HfAuIn (space group P-6m2) by MACE-MPA-0 (machine-learned potential) => VRH shear modulus G 45.48 GPa, VRH Young's modulus 121.6 GPa, C11 194.4 GPa, C12 123.3 GPa, C13 78.34 GPa, C33 179.3 GPa